According to HSE06 hybrid DFT, monoclinic Pr11Bi2V6O48As5 (C2, no. 5) (remark: 4f levels left out) has a calculated band gap of 3.5 eV.
At the r2SCAN meta-GGA level, hexagonal Al3Eu (P6_3/mmc, no. 194) shows a calculated band gap of 0.0 eV.